- reaction Rh(acac)(CO)2* + O* → Rh(acac)(CO)* + CO2* on Rh(111), acac: acetylacetonate: optB88-vdW//rev-vdW-DF2 (remark: this method puts whole depositions too far uphill) reaction energy with each species adsorbed separately 0.78 eV
- reaction 4 Zn(C2H5)2(g) + RuCl4(g) → Ru(s) + 4 Zn(C2H5)Cl(g) + 4 C2H4(g) + 2 H2(g): ωB97M(2) with measured sublimation enthalpies (remark: the same calculation in ωB97M-V missed its lab check) ΔH(298 K) of reaction -3.52 eV